Simulation summary

| Compound | Case | Functional | Remark | Rise of the departing fragment at 330.32 fs [Å] | Rise of the departing fragment at 363.22 fs [Å] |
|---|---|---|---|---|---|
| initially bare amorphous HfO2 surface with O replaced by 2 F (10.0 per nm²) | recoil ejection of HfF from the surface, E_kick = 18.36 eV away from the surface along its normal, on HfF as a whole incl. bridging ligands, single run, 3 Hf-O, 2 Hf-F and 1 F-Hf anchoring bonds, Hf 3.39 Å below the topmost atom, 1.19 nm² cell, 0 K, fragment tracked as kicked atoms with attached ligands, dissociated ones removed | r2SCAN molecular dynamics | may be off, as the trajectory didn't conserve energy well; a learned potential made the glass | 6.50 | 7.00 |